First-principles data

r²SCAN gives monoclinic In5GaP4Sb2 (Cm) (biaxially strained by -1.6% in the (001) plane) an atomic volume of 27.1 Å³ per atom.
r²SCAN+rVV10 gives monoclinic Ru3CoCu6Al2 (Cm) an average DOS within approximately ±0.4 eV of the Fermi level of 0.531 states/eV per atom, a DOS spin polarization near E_F of -10.73 % and a maximum atom-resolved spin moment of 2.053 Bohr magnetons.
r²SCAN gives rhombohedral barium hexafluoronickelate(IV) (BaNiF6) (R-3m) (biaxially strained by +3% in the (0001) plane) an E_strained − E_unstrained of 6.386 meV atom⁻¹ and an average in-plane stress (tensile positive) of 2.872 GPa.
SCAN gives trigonal Bi2SiN2O2 (P-3m1) an electron effective mass of 0.62 m0.
MACE-MPA-0 (machine-learned potential) predicts that BaIrPtS6 (P312) has a second-order elastic constant C44 of 5.87 GPa, a Voigt-Reuss-Hill Poisson ratio ν_VRH of 0.439, a longitudinal wave velocity of the polycrystalline aggregate of 3.231 km/s, a polycrystalline transverse sound velocity of 1.070 km/s and a Debye characteristic temperature from elastic data of 122.7 K.
vdW-DF-C09 gives cubic LaSn2TaO6 (Fm-3m) a computed minimum direct band gap of 1.230 eV.
r²SCAN predicts that orthorhombic W2Nb3Ni (Pmmm) (lattice fixed to that of W2Mo3Ni) has a mean NN distance of 2.565 Å and an avg. NN distance at the Nb site (12 neighbors) of 2.834 Å.
MACE-MPA-0 (machine-learned potential) predicts that rhombohedral Al4BN4As (R3m) has a lowest zone-centre optic mode frequency (negative when imaginary) of 52.93 1/cm.
mBJ gives rhombohedral Li7BiO6 (R3) (lattice fixed to that of Li7NbO6) (remark: doubtful) a harmonic mean of the directional hole effective masses of 3.140 m0.
PET-MAD-S 1.6 (machine-learned potential) predicts that trigonal SrCd2N2 (P-3m1) has an atomic volume of 16.6 Å³ per atom.
HSE gives cubic NiSeTe (P2_13) (remark: doubtful: it includes the strain energy of another functional's geometry) a formation energy from the elements of -0.20 eV atom⁻¹.
HSE gives U3O8 (Cmmm) a magnetic moment of 0.18 Bohr magnetons per atom.
r²SCAN predicts that Hf2ZrTiO8 (C2/m) (+1% biaxial strain in the (001) plane) has a harmonic mean of the directional hole effective masses of 2.099 m0, an E_strained − E_unstrained of 2.300 meV atom⁻¹ and an average in-plane stress (tensile positive) of 3.226 GPa.
GGA-PBEsol predicts that orthorhombic Y2MnCuSi4 (Amm2) has a magnetic moment of 0.20 Bohr magnetons per atom.
TASK predicts that tetragonal selenium trioxide (SeO3) (P-42_1c) (pressurized to 4 GPa) has a computed minimum direct band gap of 3.697 eV.
MACE-MPA-0 (machine-learned potential) gives tetragonal MnPt7 (I4/mmm) (remark: without LO-TO splitting) a top zone-centre optical mode of 198 1/cm.